CCCHCHCC adsorbed on Al/Ni-terminated NiAl(110) by rev-vdW-DF2 → sum of net atomic Bader charges over the adsorbate -2.67 e, adsorbate-induced work function change, one adsorbate per 0.94 nm² -0.52 eV, wavenumber of the stiffest harmonic adsorbate mode 3054 cm⁻¹
clean W(110), reaction HfI4 → HfI3* + I* at a full inhibitor layer of butanethiol (bound by BuSH → C4H9* + S* + ½ H2; 2.7 per nm²), less one molecule per cell,, cell footprint 1.48 nm², gas pressure set to 10 Pa by transition-state theory on rev-vdW-DF2//r2SCAN+rVV10 (remark: not checked against measurements; from a constrained structure, not a true saddle; the inhibitors move aside, over an unknown barrier; with estimated vibrations) → Arrhenius activation energy for reaction from the adsorbed state (250 °C) 0.10 eV, log10 of the forward rate constant from the adsorbed state (s⁻¹) at 250 °C 12.2, log10 of the rate constant of the reverse reaction in s⁻¹ at 250 °C 11.7, log10 of the site-normalised forward rate (s⁻¹) at 250 °C, reverse step neglected 3.9
Si(100)-(2×1):H,NH2 (one of each per dimer, NH2 at the same end of every dimer in a row), band of the symmetric N-H stretch of NH2 bonded to Si (the higher in wavenumber of 2 such; one mode per cell) at the reacting site after the step N-H* + MoO2Cl2 → N-MoO2Cl* + HCl, lateral cell size 1.2 nm² by rev-vdW-DF2 (remark: the product may have lower forms) → d_avg of the bonds involved in the stretching mode 1.022 Å
SH⁻ + SbCl2 fragmentation channel in DEA to gaseous SbCl2(SH) by B2GP-PLYP-D3(BJ)//ωB97X-D3(BJ) (remark: not checked against measurements) → thermodynamic threshold (T = 0 K) 0.38 eV
Si-O bond cleavage in Si(OH)3-OH by HF in aqueous solution, 1 further explicit water, etchant at 1 mol/L, associative path by ωB97M-V/SMD//B3LYP-D4 (remark: this method missed its lab check) → in vacuo electronic energy contribution to the free energy of activation at 25 °C 19.5 kJ mol⁻¹, implicit solvation contribution to the free energy barrier at 25 °C 2.9 kJ mol⁻¹, zero-point correction to the Gibbs free energy barrier at 25 °C 10.2 kJ mol⁻¹, ΔH‡_thermal (25 °C, excl. ZPE) -3.1 kJ mol⁻¹, entropic component of the activation free energy (−TΔS, 25 °C) 48.3 kJ mol⁻¹
the reaction 8/3 CoAl(s) + Co(CO)4(g) → 4/3 Al2O3(s) + 11/3 Co(s) + 4 C(s) by r2SCAN+rVV10//rev-vdW-DF2 (remark: this method missed its lab check, putting depositions too far uphill) → reaction energy without zero-point or thermal corrections -14.86 eV, reaction free energy at 200 °C with each gas at 1 bar -12.98 eV, reaction free energy at 300 °C with each gas at 1 bar -12.61 eV, reaction free energy at 400 °C with each gas at 1 bar -12.24 eV
single Sr impurity in OSG (SiCOH) with a CH3/Si ratio of 1, q = +1, ensemble mean over amorphous models, lowest-energy site in each by r²SCAN (remark: the glass is a bond-switching model) → Bader charge on the Sr atom 1.35 e, N↑ − N↓ 1 μ_B
cyclo[C(CHCH3)CHCHCHCHCH] adsorbed on Ru(0001) precovered with 2.0 CN per nm², simulation cell of 1.02 nm² in the surface plane by rev-vdW-DF2 (remark: this method missed its lab check on clean surfaces) → formation energy relative to CH4(g) and H2(g) 4.70 eV, change in adsorbate binding energy from the clean surface (positive = weakened, negative = strengthened) -0.19 eV
aqueous-phase Si–N bond cleavage by H2O in the silicon nitride model cluster SiF3-NHSiH3, 3 additional explicit water molecules, pure water, associative mechanism by LC-ωPBE-D3(BJ)/SMD//B3LYP-D4 (remark: this method missed its lab check) → free energy of the product complex with respect to the isolated reactants at 25 °C -50.3 kJ mol⁻¹
beta-Ga2O3 (C2/m, #12), Nb_Ga defect, Wyckoff letter i, multiplicity 4, first shell of 6 O, mean neighbour distance 2.00 Å, atoms exchanged with the pure elements by r2SCAN with HSE06 band edges (remark: a lower state may be missing; not checked against measurements) → formation energy with the Fermi level at midgap -2.98 eV, energetically most favorable charge state, Fermi level halfway between VBM and CBM 2 e
S substituting for Mo at the coincidence interface of tetragonal MoSi2(110) with N-terminated wurtzite AlN(000-1), 1 solute per 0.71 nm², 4:9 surface unit cell match, twist angle 0.1°, AlN strain -2.8% and -3.1% by RPBE (remark: not checked against measurements; an idealized interface, with no sites tried inside the AlN; the solute relaxes over 1 Å off that site) → lowest segregation energy, referenced to a substitutional site in bulk MoSi2 (negative values favour segregation) -3.49 eV
AlN(10-10) with Al-NH2 and N-H surface groups, one on each top Al and N atom, reaction N-AlEt2* + NH3 → N-AlEt(NH2)* + C2H6 (co-reactant's ligand exchange; following N-H* + AlEt3 → N-AlEt2* + C2H6; the grafted Al is bonded to one N and one NH2 of the surface), 0.93 nm² slab cell by r2SCAN+rVV10 (remark: not checked against measurements) → adsorption energy before reaction (negative if bound) -0.43 eV, reaction energy from separated reactants to separated products -0.70 eV, E(separated products, best site found) − E(separated reactants) -1.29 eV, E(adsorbed products) − E(separated reactants), before desorption -1.00 eV, product desorption energy 0.30 eV
amorphous In-Ga-Zn oxide (In:Ga:Zn = 1:3:6), hydroxyl's O at interstitial H (charge +1) by LAK with a full core hole on r2SCAN geometries (remark: such values missed their lab check; a learned potential made the glass; some sites aren't minima in HSE06; some sites include a lasting rearrangement of the glass) → SD (1σ) of the shift in O K-edge XANES centroid energy over 15 sites 0.20 eV, average shift in the center of gravity of the O K-edge absorption relative to the same atom without the defect (3 sites with 1 Ga and 1 Zn nearest neighbors) 0.92 eV, average shift in the center of gravity of the O K-edge absorption relative to the same atom without the defect (3 sites with 1 In and 2 Zn nearest neighbors) 0.99 eV, shift of the centroid of the O K-edge absorption (relative to the same atom without the defect, mean over the 3 sites where it's bonded to 3 Zn) 0.92 eV
Ni single atom + V_Se(top) in free-standing 1H-MoSe2 monolayer, adatom site after deposition from below by r2SCAN+rVV10 → Bader charge on the Ni atom 0.26 e, μ_Ni (Hirshfeld) 0.00 μ_B, N↑ − N↓ 0 μ_B, distance of closest approach between Ni and Se atoms 2.20 Å, distance of closest approach between Ni and Mo atoms 2.55 Å
H_i near the Si3N4/GaN interface, both polar faces of GaN, 2.5 Å deep in a-Si3N4 from interface 2 with the (000-1) N face of GaN, coordination 1 N (q = +1), 1 Si (q = -1) by r²SCAN (remark: one site in one model; the H stays a proton, with its electrons on the stack's own atoms; its depth differs with its charge; the same calculation in HSE06 missed its lab check) → defect effective U parameter centered on charge state 0 -1.48 eV
Si–Cl scission by aqueous HF2⁻ in Si(OSiH3)3-Cl (cluster model for residual chlorine in SiO2), 3 additional explicit water molecules, 1 M etchant, direct pathway without an adduct, not the lowest path found by ωB97M-V/SMD//B3LYP-D4 (remark: this method missed its lab check) → effective activation Gibbs energy at 25 °C (maximum rise above the lowest preceding minimum, reactants included) 48.4 kJ mol⁻¹
rock-salt MgO with 4 Be for Mg in 16 formula units, one quasi-random cell, (111) film at +2% biaxial strain, space group P1, pseudocubic axes a ≤ b ≤ c by PBEsol (remark: the same calculation in PBEsol on the r2SCAN+rVV10 structure missed its lab check; for one orientation of the dopants) → electronic contribution to the permittivity along a 3.20, electronic dielectric constant ε∞ along b 3.21, optical dielectric constant along the c axis 3.20
gaseous SnMe3(OCH2CF3), name: trimethyl(2,2,2-trifluoroethoxo)tin by ωB97M-V//ωB97X-D3(BJ) (remark: not checked against measurements) → VIE 9.64 eV, IE_ad 8.87 eV
gaseous NiF(dmamp), name: (1-dimethylamino-2-methyl-2-propoxo)fluoronickel by binary-encounter-Bethe (BEB) theory on Hartree-Fock orbitals with an ωB97M-V threshold (remark: not checked against measurements; its ionization threshold is unsure; Hartree-Fock's electronic state may differ from DFT's) → electron-impact ionisation rate coefficient for Maxwellian electrons at kT = 2 eV 3e-16 m³/s, electron-impact ionisation rate coefficient for Maxwellian electrons at kT = 3 eV 2.6e-15 m³/s, electron-impact ionisation rate coefficient for Maxwellian electrons at kT = 5 eV 1.9e-14 m³/s, electron-impact ionisation rate coefficient for Maxwellian electrons at kT = 10 eV 1.2e-13 m³/s
gas-phase dissociative electron attachment e⁻ + GaMeF → GaF + CH3⁻ by CCSD(T)//ωB97X-D3(BJ) (remark: not checked against measurements) → thermodynamic threshold (T = 0 K) 0.63 eV
gas-phase protolysis Co(tmeda)Cl2 + HI → Co(tmeda)ClI + HCl, tmeda: tetramethylethylenediamine by transition-state theory with Eckart tunneling on r2SCAN-D4//ωB97X-D3(BJ) (remark: the same calculation in ωB97M-V missed its lab check on rates) → log₁₀[k∞(100 °C)/(cm³ molec⁻¹ s⁻¹)] -13.2, log₁₀[k∞(200 °C)/(cm³ molec⁻¹ s⁻¹)] -13.3, log₁₀[k∞(300 °C)/(cm³ molec⁻¹ s⁻¹)] -13.4, log₁₀[k∞(400 °C)/(cm³ molec⁻¹ s⁻¹)] -13.4
single gas-phase pair of neutral Tc and Cd atoms, lowest state found, E_int/Vnn, with Vnn the nuclear repulsion energy by scalar-relativistic r2SCAN (remark: not checked against measurements) → screening function at r = 0.35 Å 0.0969, screening function at r = 0.4 Å 0.0759, screening function at r = 0.45 Å 0.0609, screening function at r = 0.5 Å 0.0499, screening function at r = 0.6 Å 0.0344, screening function at r = 0.7 Å 0.0233
gaseous Cu(CO)⁻, singlet, in loosely held pieces, anion of: carbonylcopper by ωB97X-D3(BJ) (remark: a ground state's spin is unsure) → Cu–C interatomic distance 3.700 Å
fluorinated monoclinic HfO2(001) with 7.6 bridging F/nm², after adsorption of 7.6 HF/nm², lateral cell area of 1.05 nm² by HSE06//r2SCAN+rVV10 (remark: a rebuilt layer, which a real surface needn't reach; the starting surface has a lower form) → HOMO level of the slab relative to vacuum -8.55 eV, lowest unoccupied state of the slab, referenced to the vacuum level -2.74 eV